{"compound": "melt-quenched amorphous HfAlLaOxNy (Hf:Al:La = 76:18:6, O:N = 76:24)", "method": "DFT-r2SCAN", "remark": "a learned potential made the glass", "static relative permittivity": 20.0}
{"compound": "melt-quenched amorphous B0.54Si0.46O1.73", "method": "DFT-r2SCAN", "remark": "a learned potential made the glass", "static relative permittivity": 3.42}
{"compound": "melt-quenched amorphous Al0.35Si0.35B0.18Mg0.12O1.615", "method": "DFT-r2SCAN", "remark": "a learned potential made the glass", "static relative permittivity": 5.84}
{"compound": "amorphous Al80Ta20 oxide", "method": "DFT-r2SCAN", "remark": "a learned potential made the glass", "static relative permittivity": 9.94}
{"compound": "melt-quenched amorphous As47Ge22Se31", "method": "DFT-r2SCAN", "remark": "a learned potential made the glass", "static relative permittivity": 15.0}
{"compound": "melt-quenched amorphous AlSiOxNy (Al:Si = 76:24, O:N = 52:48)", "method": "DFT-r2SCAN", "remark": "a learned potential made the glass", "static relative permittivity": 9.26}
{"compound": "melt-quenched amorphous SiAlOxNy (Si:Al = 93:7, O:N = 49:51)", "method": "DFT-r2SCAN", "remark": "a learned potential made the glass", "static relative permittivity": 5.62}
{"compound": "melt-quenched amorphous Si0.59Sr0.23Al0.18O1.68", "method": "DFT-r2SCAN", "remark": "a learned potential made the glass", "static relative permittivity": 6.50}
{"compound": "melt-quenched amorphous Pb0.31Si0.21La0.19Te0.29O1.595", "method": "DFT-r2SCAN", "remark": "a learned potential made the glass", "static relative permittivity": 16.5}
{"compound": "melt-quenched amorphous Hf0.84Si0.11Ta0.05O2.025", "method": "DFT-r2SCAN", "remark": "a learned potential made the glass", "static relative permittivity": 17.2}
{"compound": "amorphous 52SnO2-32.4ZnO-11Ga2O3-4.6In2O3 (mol%)", "method": "DFT-r2SCAN", "remark": "a learned potential made the glass", "static relative permittivity": 14.5}
{"compound": "amorphous As38Sb21Te27Se14", "method": "DFT-r2SCAN", "remark": "a learned potential made the glass", "static relative permittivity": 30.2}